DFT results

formula	symmetry	case	method	remark	⁷⁵As isotropic hyperfine coupling constant a_iso [MHz]	b(⁷⁵As) (anisotropic hf term, A∥ = a + 2b) [MHz]
zinc-blende GaAs	F-43m, cubic	V(As)-Mg(Ga) complex, charge +1, spin 1/2, about C3v symmetry, nucleus: As with 4 Ga at 2.43 to 2.49 Å, 2.43 Å from the atom with the most spin, mean of 3 alike	HSE06 hybrid DFT	this charge is never the stable one; not fully relaxed; the isotropic part lacks core polarization; in a test radical the isotropic part was over 25% off the all-electron value	-0.29	5.49